Calculated properties

Q: What does r2SCAN+rVV10 give for initially unpassivated copper (110) surface with bromine adsorbed to an areal density of 2.8 atoms/nm² (A = 0.72 nm² per surface cell) (remark: this method missed its lab check on level shifts)?
A: The Φ is 5.23 eV and the ΔΦ relative to the unmodified surface is 0.68 eV.

Task: estimate the CCSD(T)//ωB97X-D3(BJ) result for the polar dissociation of an isolated AsH3 molecule to AsH2⁺ and H⁻ by electron impact (remark: not checked against measurements).
Answer: thermochemical threshold E_th(0 K) 11.74 eV

Q: What does GGA-PBEsol give for hexagonal close-packed zinc (remark: not checked against measurements)?
A: The A_FS (sum of spin-up and spin-down) is 33.5 Å⁻², the Fermi velocity averaged over the Fermi surface is 16.0 ×10⁵ m/s and the Fermi-level DOS per atom is 0.196 states/(eV atom).

Task: estimate the HSE06 on r2SCAN geometries result for an O atom (neighbours Zn at 2.03 Å (which has 5 O), In at 2.09 Å (3 O), In at 2.11 Å (5 O), Zn at 2.14 Å (4 O); 2.93 Å from the defect) at an O vacancy (charge 0; the missing O was bonded to 3 In and 1 Zn; nearest metals In at 1.2 Å, Zn at 2.1 Å, In at 2.3 Å, In at 3.1 Å and In at 3.2 Å) in amorphous In-Zn oxide (In:Zn = 1:2) (remark: such values missed their lab check; a learned potential made the glass; the structure isn't a minimum in HSE06; the sign means little, as η is near 1).
Answer: electric quadrupole coupling constant C_Q of the O-17 nucleus 2.91 MHz and EFG asymmetry parameter η 0.86

Task: estimate the ωB97M-V//ωB97X-D3(BJ) result for the gas-phase dissociative ionization e⁻ + GaMe2(CH2Ph) → GaMe2 + CH2Ph⁺ + 2 e⁻ (remark: not checked against measurements).
Answer: thermochemical threshold E_th(0 K) 9.90 eV

Task: estimate the r2SCAN+rVV10 + harmonic transition-state theory on rescaled r2SCAN geometries and vibrations result for migration of the N interstitial in nickel monoaluminide (No. 221) (N2 pressure of 1 bar, dilute limit assumed, compound phases excluded) (remark: not checked against measurements).
Answer: common logarithm of the permeability coefficient in atoms per metre per second at 100 °C -7.5, common logarithm of the permeability coefficient in atoms per metre per second at 400 °C 3.9 and common logarithm of the permeability coefficient in atoms per metre per second at 800 °C 9.2

Task: estimate the r2SCAN on HSE06 geometries result for the N_i-O_i associate in 4H-silicon carbide (4H polytype, charge 0, spin 1/2, about Cs symmetry, nucleus: C with 4 Si at 1.84 to 1.91 Å, 2.67 Å from the atom with the most spin, mean of 2 alike) (remark: this charge is never the stable one).
Answer: net unpaired spin inside the atomic Voronoi polyhedron 0.020 electrons

Q: What does r2SCAN+rVV10 give for a slab model of the orthorhombic Pca21 ZrO2 (001) surface (free-standing, 6 cation layers) (polar axis c, 1×2 cell, with 2 × (OH⁻ added on the positive face and H⁺ added on the negative face), doped with 1 Al for Zr and 1 interstitial H per 53 Å² cell, dopants in the outermost cation layer at the polarization's positive face) (remark: not checked against measurements; sensitive to the arrangement of H; the k-mesh can miss a band edge)?
A: The ionisation energy of the positively polarised face is 6.57 eV, the IP (P⁻ surface) is 5.92 eV, the EA of the positively polarized surface is 2.34 eV, the depth of the conduction band minimum below the vacuum level of the negative polar face is 1.69 eV and the calculated VBM–CBM gap (counting any surface states) is 4.23 eV.

Task: estimate the GGA-PBEsol result for Ta on Al's site next to a vacancy of Al in Al (Fm-3m) (in the lowest form on its migration path) (remark: this method missed its lab check).
Answer: Ω_rel -6.2 Å3

Q: What does r2SCAN+rVV10 give for an F atom (bonded to Si, and to Mg of the surface; one of 4 alike) of intact adsorbed SiF4 on MgO(100) (clean surface) (adsorbate coverage of 0.71 per nm²)?
A: The d(F–Si) is 1.66 Å, the fluorine–magnesium bond distance to the surface is 2.18 Å and the height above the topmost non-hydrogen atom of the adsorbate-free surface is 2.1 Å.

Q: What does HSE06-D3//r2SCAN+rVV10 give for CF3COOH/Si(100)-(2×1)-H (one H bonded to each dimer atom) (coverage 0.85 per nm², reacted: 1 of its O on 1 Si, 1 of its C on 1 Si, inserted into a surface bond, and in the surface 1 Si-Si bond opened) (remark: not checked against measurements; other products may be lower)?
A: The reactive adsorption energy from the gas (negative if exothermic) is -0.98 eV.

Task: estimate the GGA-PBEsol result for O occupying an interstitial site at a ⟨100⟩ dislocation of edge character in molybdenum (No. 229) (dislocation with b = ⟨100⟩ lying along ⟨011⟩ in the (011) slip plane, defect–image distance 8.9 Å along the line).
Answer: bulk value of the shortest O bond length 1.93 Å and Löwdin charge of O in the bulk -0.56 e

Q: What does transition-state theory on r2SCAN-D4//PBE0-D3(BJ) give for the gas-phase reaction Ti(OEt)4 → Ti(OH)(OEt)3 + C2H4 (remark: not checked against measurements)?
A: The log10 of the high-pressure-limit rate constant in s⁻¹ at 200 °C is -14.1, the log10 of the high-pressure-limit rate constant in s⁻¹ at 300 °C is -9.3 and the log10 of the high-pressure-limit rate constant in s⁻¹ at 400 °C is -5.9.

Task: estimate the r2SCAN+rVV10 result for ZrO2:(Y,Ta) in the polar Pca2₁ phase, on 12.5% and 12.5% of cation sites respectively (fully relaxed, single Zr24Y4Ta4O64 SQS).
Answer: Q_Bader(Y), mean 2.25 e, Q_Bader(Zr), mean 2.69 e, Q_Bader(Ta), mean 3.03 e and Q_Bader(O), mean -1.34 e

Task: estimate the r2SCAN-D4/SMD//B3LYP-D4 result for the aqueous cleavage of the Si-O bond of Si(OH)F2-OSiH3 (a cluster model of SiO2) by H3PO4 (3 further explicit waters, etchant at 1 mol/L, associative path) (remark: this method missed its lab check).
Answer: largest free energy barrier at 25 °C measured from the reactants or any preceding minimum 44.2 kJ/mol and log10 of the Eyring rate constant per bond (s⁻¹) at 25 °C and 1 M etchant 5.1

Q: What does RPBE give for a 3-atom Rh cluster on TiN(111), with a full layer of NH in the places of the next N (unreacted with the surface) (remark: the same calculation in r2SCAN+rVV10 missed its lab check; rests on an intact structure that is metastable against reacting with the surface; an idealized termination)?
A: The energy of the heaped or upright form less the flat-lying form is -0.86 eV.

Q: What does transition-state theory on r2SCAN+rVV10 give for the reaction Al-O + NH3 → Al-NH2 + H-O of one molecule with one Al-O bond in amorphous phase of Al2O3 (one representative bond, d(Al–O) = 1.77 Å, forming ∠Al–O–Al = 115° and 118°, attacked Al bound to 4 O, leaving O to 3 Al) (remark: not checked against measurements; a learned potential made the glass; other bonds change too; the search is unsure in glasses with a metal; includes the molecule's move from another atom, where it may react more easily; rough, as the saddle's unstable mode wasn't resolved; the attacked bond doesn't fully break; a higher saddle may lie on the way; no tunnelling or back reaction)?
A: The lg k at 400 °C (rate constant k in s⁻¹, reactant molecule already beside the bond) is 2.7 and the lg k at 900 °C (rate constant k in s⁻¹, reactant molecule already beside the bond) is 7.0.

Task: estimate the r2SCAN+rVV10//rev-vdW-DF2 result for Ta(CH3NCH2)(N(CH3)2) adsorbed on Si-terminated TaSi2(10-12) (remark: the same calculation in rev-vdW-DF2 missed its lab check).
Answer: formation energy (reference phases: Ta(s), CH4(g), NH3(g), H2(g)) 2.26 eV

Q: What does ωB97X-D3(BJ) give for gaseous SnCl4(OMe2) (name: tetrachloro(dimethyl ether)tin)?
A: The Sn Hirshfeld charge is 0.53 e, the Hirshfeld q_min(Cl) is -0.21 e, the most positive chlorine Hirshfeld atomic charge is -0.15 e and the Hirshfeld charge on the dimethyl ether ligand is 0.15 e.

Task: estimate the r²SCAN result for an O atom (bonded to 1 Ga and 2 Zn; 2.53 Å from the defect) at an O vacancy holding two H (charge 0; as two H on metals; the missing O was bonded to 2 Ga and 1 Zn; nearest metals Ga at 1.8 Å, Zn at 1.9 Å, Ga at 2.2 Å, Zn at 3.2 Å and Ga at 3.2 Å) in amorphous ternary oxide containing gallium and zinc in a mole ratio of 1 to 1 (remark: such values missed their lab check; a learned potential made the glass; the sign means little, as η is near 1).
Answer: electric quadrupole coupling constant C_Q of the O-17 nucleus 2.85 MHz and EFG asymmetry parameter η 0.93

Q: What does detailed balance with unit sticking on r2SCAN+rVV10//rev-vdW-DF2 give for SiF3CH3(ads) on the mixed Mo–Si termination of tetragonal MoSi2(110) (remark: the same calculation in rev-vdW-DF2 missed its lab check on binding energies)?
A: The log10 of the desorption rate constant in s⁻¹ at 200 °C is 10.9, the log10 of the desorption rate constant in s⁻¹ at 300 °C is 11.7 and the log10 of the desorption rate constant in s⁻¹ at 400 °C is 12.2.

Q: What does HSE06 on r2SCAN geometries give for a Zn atom (bonded to 4 O at 1.92 to 2.06 Å) in a-InGaZnO4 model prepared by cooling at 3 K/ps (non-defective cell, melt-quench realization 5) (remark: such values missed their lab check; a learned potential made the glass)?
A: The ⁶⁷Zn quadrupole coupling C_Q (eQV_zz/h) is 25.2 MHz.

Task: estimate the r2SCAN+rVV10 result for SiO2(0001) (α-quartz, 9.7 geminal silanols per nm² as prepared) after adsorption of HF to a coverage of 1.4 per nm² (A = 1.44 nm² per surface cell).
Answer: no. of broken back bonds (whole cell) 0.0

Task: estimate the ωB97M-V//ωB97X-D3(BJ) result for the gas-phase dissociative electron attachment e⁻ + InMe(NCO) → InMe⁻ + NCO (remark: not checked against measurements).
Answer: thermochemical threshold E_th(0 K) 2.47 eV